With rev-vdW-DF2, we obtain for the reaction Ru(CH3)Cp(CO)2* + O* → Ru(cyclo[CCHCHCHCH])(CH3)(CO)2* + OH* on Ru(0001) precovered with 10.1 O per nm² (1.59 nm² cell) a C-H distance in the transition state (breaking bond) of 1.51 Å, a H-O distance in the transition state (forming bond) of 1.24 Å, a magnitude of the transition state's imaginary frequency (rigid slab) of 1340 cm-1, a net Bader charge on the adsorbate in the transition state of -0.49 e and a zero-point correction to the forward barrier of -0.17 eV.

Calculations on the surface step CHCHCHCHCHCH* + O* → CHCHCHCHCCH* + OH* on the (110) face of tungsten with rev-vdW-DF2 yield a C-H distance in the transition state (breaking bond) of 1.49 Å, a H-O distance in the transition state (forming bond) of 1.24 Å, a magnitude of the transition state's imaginary frequency (rigid slab) of 1408 cm-1, a net Bader charge on the adsorbate in the transition state of -3.42 e and a zero-point correction to the forward barrier of -0.16 eV.

With rev-vdW-DF2, we obtain for H loss from adsorbed cyclo[CH(CH3)CH2CH2CH2CH2] to give adsorbed cyclo[C(CH3)CH2CH2CH2CH2] and adsorbed H on Sc/Si-terminated ScSi(010) (axes ordered c < a < b) a C-H distance in the transition state (breaking bond) of 1.73 Å, a magnitude of the transition state's imaginary frequency (rigid slab) of 837 cm-1, a net Bader charge on the adsorbate in the transition state of -0.83 e and a zero-point correction to the forward barrier of -0.24 eV.

With rev-vdW-DF2, we obtain for CH2NH2* → CHNH2* + H* on D0₂₃-ZrAl3(110), Al-terminated a C-H distance in the transition state (breaking bond) of 1.69 Å, a magnitude of the transition state's imaginary frequency (rigid slab) of 984 cm-1, a net Bader charge on the adsorbate in the transition state of -1.59 e and a zero-point correction to the forward barrier of -0.19 eV.

With rev-vdW-DF2, we obtain for the reaction Ni(dmap)2* → Ni(CH3N(CH3)CH2C(CH3)O)(dmap)* + H* on Al/Ni-terminated NiAl(110) precovered with 1.2 dmap per nm² (1.64 nm² cell, dmap: 1-dimethylamino-2-propoxide) (remark: the layer has a lower arrangement that the search missed; the search may have missed a lower arrangement of the layer) a C-H distance in the transition state (breaking bond) of 2.44 Å, a magnitude of the transition state's imaginary frequency (rigid slab) of 206 cm-1, a net Bader charge on the adsorbate in the transition state of -1.31 e and a zero-point correction to the forward barrier of -0.23 eV.

Calculations on CH2NCH2* → CH2NCH* + H* on Pt(111) with rev-vdW-DF2 yield a C-H distance in the transition state (breaking bond) of 1.46 Å, a magnitude of the transition state's imaginary frequency (rigid slab) of 733 cm-1, a net Bader charge on the adsorbate in the transition state of 0.04 e and a zero-point correction to the forward barrier of -0.14 eV.

With rev-vdW-DF2, we obtain for the reaction CH3* → CH2* + H* on Si-terminated CoSi2(111) precovered with 5.4 CH3 per nm² (supercell area of 1.12 nm²) (remark: the surface itself rearranges; counts from the reactant's rearranged layer) a C-H distance in the transition state (breaking bond) of 1.74 Å, a magnitude of the transition state's imaginary frequency (rigid slab) of 680 cm-1, a net Bader charge on the adsorbate in the transition state of -0.90 e and a zero-point correction to the forward barrier of -0.14 eV.

Calculations on the reaction Cu(acac)2* → Cu(CH3C(O)CHC(CH2)O)(acac)* + H* on Al/Cu-terminated η2-CuAl(001) (axes b < c < a) (acac: acetylacetonate) with rev-vdW-DF2 (remark: it probably has a faster way to split) yield a C-H distance in the transition state (breaking bond) of 1.64 Å, a magnitude of the transition state's imaginary frequency (rigid slab) of 708 cm-1, a net Bader charge on the adsorbate in the transition state of -2.60 e and a zero-point correction to the forward barrier of -0.14 eV.

Calculations on the reaction Ni(CH2CHCH2)(Cp)* → Ni(cyclo[CCHCHCHCH])(CH2CHCH2)* + H* on Ni/Si-terminated NiSi(111) precovered with 2.6 N(CH3)2 per nm² (supercell area of 1.16 nm²) with rev-vdW-DF2 (remark: the barrier may be too high, as the path starts above the reactants' lowest state; the layer rearranges into a higher form than its reference, and a lower one may exist) yield a C-H distance in the transition state (breaking bond) of 1.85 Å, a magnitude of the transition state's imaginary frequency (rigid slab) of 577 cm-1, a net Bader charge on the adsorbate in the transition state of -1.14 e and a zero-point correction to the forward barrier of -0.15 eV.

With rev-vdW-DF2, we obtain for cyclo[C(CHCH3)CH(O)CHCHCH](ads) + O(ads) → cyclo[C(CHCH2)CH(O)CHCHCH](ads) + OH(ads) on Rh(100) a C-H distance in the transition state (breaking bond) of 1.34 Å, a H-O distance in the transition state (forming bond) of 1.26 Å, a magnitude of the transition state's imaginary frequency (rigid slab) of 1289 cm-1, a net Bader charge on the adsorbate in the transition state of -1.17 e and a zero-point correction to the forward barrier of -0.10 eV.

With rev-vdW-DF2, we obtain for the reaction Ir(cod)(Cp)* → Ir(cyclo[CCHCHCHCH])(cod)* + H* on Ir(111) precovered with 5.6 NH per nm² (1.61 nm² cell, cod: 1,5-cyclooctadiene) (remark: the layer has a lower arrangement that the search missed; the layer rearranges into a lower form than its reference; the search may have missed a lower arrangement of the layer) a C-H distance in the transition state (breaking bond) of 1.50 Å, a magnitude of the transition state's imaginary frequency (rigid slab) of 725 cm-1, a net Bader charge on the adsorbate in the transition state of -0.12 e and a zero-point correction to the forward barrier of -0.17 eV.

With rev-vdW-DF2, we obtain for the reaction CH3OH* → CH2OH* + H* on Mo(321) precovered with 1.8 acac per nm² (1.67 nm² cell, acac: acetylacetonate) (remark: the layer has a lower arrangement that the search missed) a C-H distance in the transition state (breaking bond) of 1.35 Å, a magnitude of the transition state's imaginary frequency (rigid slab) of 787 cm-1, a net Bader charge on the adsorbate in the transition state of -0.31 e and a zero-point correction to the forward barrier of -0.15 eV.

Calculations on the elementary step CH3CH(CH3)NCHCH3* → CH3CH(CH3)NCCH3* + H* on the Al/Cu-terminated θ-CuAl2(101) surface with rev-vdW-DF2 yield a C-H distance in the transition state (breaking bond) of 1.54 Å, a magnitude of the transition state's imaginary frequency (rigid slab) of 919 cm-1, a net Bader charge on the adsorbate in the transition state of -1.28 e and a zero-point correction to the forward barrier of -0.17 eV.

With rev-vdW-DF2, we obtain for the reaction Ru(C6H6)(chd)* → Ru(cyclo[CH2CHCHCHCHCH])(C6H6)* + H* on Al-terminated RuAl(100) precovered with 4.3 C2H5 per nm² (1.61 nm² cell, chd: 1,3-cyclohexadiene) a C-H distance in the transition state (breaking bond) of 2.00 Å, a magnitude of the transition state's imaginary frequency (rigid slab) of 272 cm-1, a net Bader charge on the adsorbate in the transition state of -0.08 e and a zero-point correction to the forward barrier of -0.13 eV.